Simulation summary

O-vacancy defect near the interface between Si₄O₅N₂ and Si(001) (at a depth of 2.8 Å in amorphous Si₄O₅N₂ from interface 1, 2-fold coordinated by Si) was studied in HSE06 (remark: one site in one model; one charge is only metastable; includes a wider rearrangement of the stack; not converged with the cell's size; this method missed its lab check), where its ε(+1/0) − E_VBM, a-Si₄O₅N₂ equals 1.56 eV and its depth of the (+1/0) defect level below the conduction band edge of amorphous Si₄O₅N₂ equals 4.44 eV.